DFT results

formula, symmetry, method, remark, ΔEf [eV per atom], lab value
tetragonal Co2PdFe9, P4/mmm, PBEsol, -, 0.0, -
RuCo8, I4/mmm, PBEsol, -, 0.1, -
NbO, P-6m2, PBEsol, -, -1.6, NbO (Pm-3m): formation enthalpy = -97.2 kcal/mol
monoclinic NbHfPt2Se8, C2/m, rVV10, -, -0.7, -
In2Ga2AsSb3, R-3m, LDA, -, 0.0, -
hexagonal BaPd2Si, P63/mmc, r²SCAN, -, -0.7, -
monoclinic LuAgTeSe, P2/m, r²SCAN, -, -1.2, -
orthorhombic Nb2WRe5, Imm2, r²SCAN, -, 0.0, -
NbRu4Mo, C2/m, RPA@r2SCAN, -, 0.1, -
trigonal Zn2Pb3SnS6, P3m1, LDA, doubtful: it includes the strain energy of another functional's geometry, -0.7, -
Ti2CrRh, P4/mmm, LDA, doubtful: it includes the strain energy of another functional's geometry, -0.5, -
tetragonal Pd5CuP, P4/mmm, r²SCAN, -, -0.3, -
monoclinic TaNb5C3Te6, Cm, r2SCAN+D3(BJ), -, -0.6, -
hexagonal Na4SrCSe, P-6m2, r²SCAN, -, 0.0, -
monoclinic CdPb2Sn3Te5Se, Cm, PBEsol, -, -0.3, -
Hf3SnC2, P63/mmc, PBEsol, -, -1.0, -